Simulation summary

[r2SCAN on r2SCAN+rVV10 geometries] α-cristobalite SiO2(101) with 2.4 OSiMe3 and 2.4 OH per nm², C atom (in C10H10Ni; bonded to H and 2 C, and to C of the surface) of reacted NiCp2 (turned into C11H13Ni (with CH3 from the slab, on Si)), coverage 0.61 per nm² (remark: one of several forms of this termination; other products may be lower): ground-state q_Bader(C) = 0.07 e, Bader charge of C with the core hole (hole charge included) = -1.00 e, Bader electron gain ΔN of the adsorbate in response to core ionization (overestimates the transferred charge) = 0.61
[r2SCAN on r2SCAN+rVV10 geometries] bare AlN(10-10), C atom (bonded to H and 2 C) of intact adsorbed hexafluoroacetylacetone (enol), coverage 1.08 per nm² (remark: at best metastable, as a reacted form is lower): ground-state q_Bader(C) = 0.08 e, Bader charge of C with the core hole (hole charge included) = -1.19 e, Bader electron gain ΔN of the adsorbate in response to core ionization (overestimates the transferred charge) = 0.23
[r2SCAN on r2SCAN+rVV10 geometries] ruthenium (0001) bearing a complete H adlayer in the fcc positions, C atom (in a molecule with no bond to the surface; bonded to H, 2 C and Hf; one of 5 alike) of intact adsorbed HfCp(NMe2)3, coverage = 0.99/nm2 (remark: at best metastable, as a reacted form is lower; the hole is probably overscreened in this small cell; a charge-transfer final state, so the main line may lie higher): Bader charge of C with the core hole (hole charge included) = -1.30 e, Bader electron gain ΔN of the adsorbate in response to core ionization (overestimates the transferred charge) = 0.46
[r2SCAN on r2SCAN+rVV10 geometries] bare Cu(111), C atom (bonded to 3 H and C; 3.5 Å above the adsorbate-free surface's top heavy atom; one of 2 alike) of intact adsorbed dicobalt hexacarbonyl tert-butylacetylene, coverage 0.67 per nm² (remark: partly dissociated, with a bond stretched by over 18%): ground-state q_Bader(C) = 0.04 e, Bader charge of C with the core hole (hole charge included) = -1.09 e, Bader electron gain ΔN of the adsorbate in response to core ionization (overestimates the transferred charge) = 0.63, highest minus lowest initial-state C 1s core-level shift (CLS) among like atoms = 0.08 eV
[r2SCAN on r2SCAN+rVV10 geometries] bare Si(111), with adatoms and rest atoms (2×2), C atom (bonded to O and 2 C, and to Si of the surface) of intact adsorbed acetylacetone (enol), coverage 0.65 per nm² (remark: the real surface's full reconstruction is left out; at best metastable, as a reacted form is lower): ground-state q_Bader(C) = -0.01 e, Bader charge of C with the core hole (hole charge included) = -0.79 e, Bader electron gain ΔN of the adsorbate in response to core ionization (overestimates the transferred charge) = 0.41